Simulation summary

r²SCAN+rVV10 run on Ag1 P1 Se3 [C2/m, #12] finished: volume = 23.5 Å³ per atom
GW (G₀W₀@r²SCAN) run on Ge1 O6 Si2 [I4̄2d, #122] finished: calculated band gap = 9.03 eV